First-principles data

Compound; Space group; Case; Functional; Remark; Result
Y3AuAl3Si2; P-62m; (10-10) surface, 6.0 Å film; HSE06 hybrid DFT; doubtful: it includes the strain energy of another functional's geometry; surface energy 1.2 J/m²
Pb3CdS4; Imm2; (100) surface, 6.1 Å film; SG4; -; calculated band gap 0.4 eV
Hg2SiS4; I-4; Al substituting for Hg (site 2 of 2), 1 in 10; r2SCAN meta-GGA; -; "lattice constant a 5.550 Å; lattice constant c 10.57 Å; mean distance from the doped site to its 4 nearest neighbours 2.290 Å; change in volume per atom -0.238 %"
Bi2RbBr7(100) slab; P-1, no. 2; thickness t = 14.7 Å; HISS; -; calculated smallest direct gap 3.550 eV
V3C; -; (100) slab, ~8 Å thick; GAM; -; calculated band gap 0.0 eV
V3Zr3C; Fd-3m, no. 227; substitutional Si impurity at the C site, 1 of 4 replaced; r2SCAN-L; -; density of states within about 0.4 eV of the Fermi level 1.303 states/eV per atom
Ga4V8B3C; R3m, no. 160; -; DFT-LDA; doubtful: it includes the strain energy of another functional's geometry; energy of mixing from V2GaC and V2GaB in the R3m structure -8.151 meV/atom
TaZr2Si2(100) slab; P4/mbm, no. 127; thickness t = 6.8 Å; vdW-DF-C09; -; density of states within about 0.2 eV of the Fermi level 1.075 states/eV per atom
AuK5P2; R-3m, no. 166; -; PET-OMat-S (machine-learned potential); -; formation energy -0.4 eV per atom
CdGePAs; Cc; -; HSEsol; -; calculated band gap 0.9 eV
ordered Ba0.5Ca0.5Au(110) slab; P4/mmm, no. 123; thickness t = 5.3 Å; r2SCAN+D4; -; surface energy 0.6 J/m²
Pb2CaO2Cl2; C2/m, no. 12; atomically thin sheet, 2 layers thick; optB86b-vdW; -; ionization potential 6.2 eV